1. ruthenium cobalt silicide RuCoSi4 [No. 166], at 20 GPa: AM05 density of states within about 0.4 eV of the Fermi level 0.352 states/eV per atom
2. D024 TiPt3 [No. 194], shear strain of +3.38% between the [0001] and [11-20] directions: PBEsol density of states within about 0.4 eV of the Fermi level 0.559 states/eV per atom, energy relative to the unstrained cell 5.255 meV/atom, shear stress 3.339 GPa
3. Pd4CuAgSn2 [P4/nmm], at 8 GPa: PBEsol density of states within about 0.4 eV of the Fermi level 0.381 states/eV per atom
4. intermetallic CoPd2 [No. 62]: r2SCAN density of states within about 0.4 eV of the Fermi level 0.846 states/eV per atom, spin polarisation near the Fermi level -64.22 %, largest spin moment on one atom 2.213 μB
5. Cu6Hf2ZrAs6 [P-31m]: SOGGA11 density of states within about 0.4 eV of the Fermi level 0.187 states/eV per atom
6. FeO2I [No. 12]: r2SCAN density of states within about 0.4 eV of the Fermi level 0.409 states/eV per atom, largest spin moment on one atom 3.896 μB
7. intermetallic Au7Ni2In2 [No. 12]: r2SCAN density of states within about 0.4 eV of the Fermi level 0.763 states/eV per atom
8. TaWSSe3 [P-3m1], at 8 GPa: r²SCAN+rVV10 density of states within about 0.4 eV of the Fermi level 0.324 states/eV per atom